According to r2SCAN+rVV10, the etch step (*O)Si(OH)3 + H3PO4(g) → *OH + Si(OH)3(OPO(OH)2)(g) (H3PO4 breaking the last Si-O back bond; once the site has reacted with 1 H2O) on α-quartz SiO2(0001) slab at a geminal hydroxyl coverage of 9.7 OH/nm² (supercell cross-section 1.44 nm²) (remark: this method missed its lab check on barriers; a barrierless path may exist; a higher saddle may lie on the way) has an E_act (adsorbed reactants → TS) of 1.40 eV, a saddle-point energy relative to the separated-reactant asymptote of 0.18 eV, an energy barrier for the back reaction from the adsorbed product complex of 1.19 eV and an overall activation energy (maximum energy rise from any state to any later state, desorption included) of 1.83 eV.
At the r2SCAN+rVV10 level, the reaction H* + H* → H2(g) (recombinative desorption; both atoms leave one Si atom) with both atoms from the first of two neighbouring top atoms that aren't dimerised (SiH-H and SiH-H) on H-covered Si(001)-2×1 (2.36 nm² cell) (remark: this method missed its lab check on barriers) shows an energy barrier of 1.96 eV and a reverse barrier height with respect to the products in their adsorbed state of 0.03 eV.